Within optB88-vdW//rev-vdW-DF2, the reaction Rh(hfac)* → Rh(CF3C(O)CC(CF3)O)* + H* on Rh(111) (hfac: hexafluoroacetylacetonate) (remark: the same calculation in rev-vdW-DF2 missed its lab check) is found to have an activation energy from the adsorbed reactant of 1.14 eV.
the reaction P2* → 2 P* on Si-terminated TaSi2(10-12) was studied in RPBE//rev-vdW-DF2 (remark: the surface itself rearranges), where its activation energy from the adsorbed reactant equals 0.55 eV.
Within RPBE//rev-vdW-DF2, the decomposition of SiH₃Cl* into SiH₃* and Cl* over Si/Ti-terminated TiSi₂(131) in the C54 phase (lattice constants ordered a < b < c) (remark: it probably has a faster way to split) is found to have an activation energy from the adsorbed reactant of 0.20 eV and a transition-state level on the energy profile, with the gas-phase reactant as zero of -0.50 eV.
Within rev-vdW-DF2, the reaction Ti(CH2)* → Ti* + CH2* on Al-terminated γ-TiAl(110) (remark: this method missed its lab check; the saddle has no imaginary mode on a rigid slab; the barrier may be too low, as DFT didn't follow the whole path) is found to have an activation energy from the adsorbed reactant of 0.97 eV.
the reaction Mo((CH3)3CN)2(N(CH3)2)2* → Mo((CH3)3CN)(N(CH3)2)2* + (CH3)3CN* on Mo(110) precovered with 1.7 N(CH3)2 per nm² (1.75 nm² cell) was studied in rev-vdW-DF2 (remark: this method missed its lab check on clean surfaces' barriers), where its activation energy from the adsorbed reactant equals 0.18 eV, its transition-state level on the energy profile, with the gas-phase reactant as zero equals -3.90 eV and its change in transition-state energy from the clean surface, with both energies relative to the gas equals 0.32 eV.
Within RPBE//rev-vdW-DF2, the elementary step *AlF → *Al + *F on W(110) is found to have an activation energy from the adsorbed reactant of 1.30 eV and a transition-state level on the energy profile, with the gas-phase reactant as zero of -1.11 eV.
the surface reaction MoO(NH₃)(OH)(ads) → MoO(NH₃)(ads) + OH(ads) on Mo/N-terminated β-Mo₂N(001) was studied in RPBE//rev-vdW-DF2, where its activation energy from the adsorbed reactant equals 1.03 eV.
the reaction CH2C(CH2)O* → CH2C(CH)O* + H* on Ir(111) was studied in RPBE//rev-vdW-DF2, where its activation energy from the adsorbed reactant equals 0.89 eV.
Within optB88-vdW//rev-vdW-DF2, *SiH₂F₂ → *SiH₂F + *F on the Ni/Si-terminated NiSi(111) facet (remark: the same calculation in rev-vdW-DF2 missed its lab check) is found to have an activation energy from the adsorbed reactant of 0.68 eV and a transition-state level on the energy profile, with the gas-phase reactant as zero of 0.35 eV.
Ru(CH₃)(CO)* → Ru(CO)* + CH₃* on Ru(0001) was studied in rev-vdW-DF2 (remark: this method missed its lab check), where its activation energy from the adsorbed reactant equals 0.49 eV.
Within optB88-vdW//rev-vdW-DF2, *SiI₃N(C(CH₃)(NCH₃))(CH₃) dissociation to *Me-amd + *SiI₃ on the Ni termination of δ-Ni₂Si(100) (unit cell with b < a < c) (Me-amd: N,N'-dimethylacetamidinate) (remark: the same calculation in rev-vdW-DF2 missed its lab check; a lower, chelated state may have been missed; the path may rise further; only an estimate, as no saddle converged; further bonds break past the saddle) is found to have an activation energy from the adsorbed reactant of 0.12 eV.
the reaction Ti(N(CH3)2)2(NH2)* → Ti(N(CH3)2)2* + NH2* on N/Ti-terminated TiN(100) was studied in RPBE//rev-vdW-DF2, where its activation energy from the adsorbed reactant equals 1.41 eV.
Ta(NH₃)Br(ads) → TaBr(ads) + NH₃(ads) on ε-TaN(10-11) (N termination) was studied in r²SCAN+rVV10//rev-vdW-DF2 (remark: the same calculation in rev-vdW-DF2 missed its lab check; the barrier may be too low, as DFT didn't follow the whole path; the saddle is mainly another motion than the bond's breaking), where its activation energy from the adsorbed reactant equals 0.35 eV.
Within optB88-vdW//rev-vdW-DF2, the dissociation of adsorbed CH₃ into adsorbed CH₂ and H on Co(0001) (remark: the same calculation in rev-vdW-DF2 missed its lab check) is found to have an activation energy from the adsorbed reactant of 0.70 eV.
Within r²SCAN+rVV10//rev-vdW-DF2, *SiCl₂OH → *SiClOH + *Cl on Mo₃Si(110) (Si-terminated) (remark: the same calculation in rev-vdW-DF2 missed its lab check) is found to have an activation energy from the adsorbed reactant of 0.26 eV.
the dissociation step SiH₃SiH₂(ad) → SiH₃(ad) + SiH₂(ad) on Co/Si-terminated CoSi(100) precovered with 12.8 × 10¹⁴ Si atoms/cm² (surface cell area 1.17 nm²) was studied in r²SCAN+rVV10//rev-vdW-DF2 (remark: the same calculation in rev-vdW-DF2 missed its lab check on clean surfaces' barriers; the slab's lower magnetic state isn't used), where its activation energy from the adsorbed reactant equals 0.97 eV, its Ea of the reverse step, with the products adsorbed apart as the reference equals 1.24 eV and its change in transition-state energy from the clean surface, with both energies relative to the gas equals 2.86 eV.
HfNCl₂* dissociation to HfCl₂* and N* on HfN(100) with mixed Hf/N termination was studied in r²SCAN+rVV10//rev-vdW-DF2 (remark: the same calculation in rev-vdW-DF2 missed its lab check; the program warned about an electronic state), where its activation energy from the adsorbed reactant equals 3.08 eV.
Within RPBE//rev-vdW-DF2, NH₃* ⟶ NH₂* + H* at the Si-terminated (011) facet of RhSi (MnP structure type, lattice constants b < a < c) is found to have an activation energy from the adsorbed reactant of 0.91 eV and a transition-state level on the energy profile, with the gas-phase reactant as zero of 0.18 eV.
the reaction AlCpI2* → AlCpI* + I* on Al-terminated θ-CuAl2(001) was studied in optB88-vdW//rev-vdW-DF2 (remark: the same calculation in rev-vdW-DF2 missed its lab check; an adsorbate has partly split; the top lies below the separated reactants or products), where its activation energy from the adsorbed reactant equals 0.19 eV.
Within optB88-vdW//rev-vdW-DF2, the reaction W(CH3C(CH2)(CH3)N)* → W* + CH3C(CH2)(CH3)N* on Si-terminated tetragonal WSi2(112) (remark: the same calculation in rev-vdW-DF2 missed its lab check; the saddle has no imaginary mode on a rigid slab; the barrier may be too low, as DFT didn't follow the whole path; a much lower path may exist; an earlier saddle may be higher) is found to have an activation energy from the adsorbed reactant of 1.57 eV.
the reaction CNH2* → CNH* + H* on Si-terminated tetragonal MoSi2(112) was studied in RPBE//rev-vdW-DF2, where its activation energy from the adsorbed reactant equals 1.22 eV.
Within optB88-vdW//rev-vdW-DF2, the reaction Ni(acac)2* → Ni(CH3C(O)CHC(CH2)O)(acac)* + H* on Ni(111) (acac: acetylacetonate) (remark: the same calculation in rev-vdW-DF2 missed its lab check) is found to have an activation energy from the adsorbed reactant of 0.49 eV and a transition-state level on the energy profile, with the gas-phase reactant as zero of -1.69 eV.
F–H bond cleavage in adsorbed HF, leaving F* and H*, on IrAl(110) with mixed Al/Ir termination was studied in RPBE//rev-vdW-DF2, where its activation energy from the adsorbed reactant equals 0.08 eV and its transition-state level on the energy profile, with the gas-phase reactant as zero equals 0.08 eV.
Within RPBE//rev-vdW-DF2, the reaction SiN(CH3)2* → N(CH3)2* + Si* on Si-terminated IrSi(011) (axes b < a < c) is found to have an activation energy from the adsorbed reactant of 0.11 eV.
Within rev-vdW-DF2, acetylacetonate transfer from adsorbed Al(N(CH₃)₂)(acac) to the Al/Sc-terminated Al₃Sc(111) surface leaving adsorbed Al(N(CH₃)₂) (acac: acetylacetonate) (remark: this method missed its lab check; DFT didn't follow the whole path) is found to have an activation energy from the adsorbed reactant of 0.95 eV.
CH₃NH₂* dissociation to CH₃* + NH₂* on Al₃Ti(110)-Al was studied in rev-vdW-DF2 (remark: this method missed its lab check), where its activation energy from the adsorbed reactant equals 1.94 eV and its transition-state level on the energy profile, with the gas-phase reactant as zero equals 0.90 eV.
Within optB88-vdW//rev-vdW-DF2, the reaction SiCl2N(C(CH3)(NCH(CH3)2))(CH(CH3)2)* → iPr-amd* + SiCl2* on Si-terminated NiSi2(111) (iPr-amd: N,N'-diisopropylacetamidinate) (remark: the same calculation in rev-vdW-DF2 missed its lab check) is found to have an activation energy from the adsorbed reactant of 0.91 eV.
Within rev-vdW-DF2, the reaction Al(N(CH3)2)2(EtCp)* → Al(N(CH3)2)2* + (EtCp)* on Al/Ni-terminated NiAl(110) (remark: this method missed its lab check; an earlier saddle may be higher) is found to have an activation energy from the adsorbed reactant of 0.66 eV and a transition-state level on the energy profile, with the gas-phase reactant as zero of -1.92 eV.
Within r²SCAN+rVV10//rev-vdW-DF2, the dissociation of SiHI* into SiI* and H* on the Si-terminated TiSi(210) surface (lattice parameters b < c < a) (remark: the same calculation in rev-vdW-DF2 missed its lab check) is found to have an activation energy from the adsorbed reactant of 0.50 eV.
*Nb(CH₃)₂Cl → *Nb(CH₃)₂ + *Cl on NbSi₂(10-12) (Si-terminated) was studied in RPBE//rev-vdW-DF2 (remark: the surface itself rearranges), where its activation energy from the adsorbed reactant equals 0.59 eV.
SiHN(CH₃)₂* → SiN(CH₃)₂* + H* on Ru/Si-terminated RuSi(110) with the CsCl structure was studied in optB88-vdW//rev-vdW-DF2 (remark: the same calculation in rev-vdW-DF2 missed its lab check), where its activation energy from the adsorbed reactant equals 0.53 eV.
Within RPBE//rev-vdW-DF2, SiClCH₂CHCH₂* dissociation to CH₂CHCH₂* + SiCl* on CoSi₂(111)-Si is found to have an activation energy from the adsorbed reactant of 0.90 eV.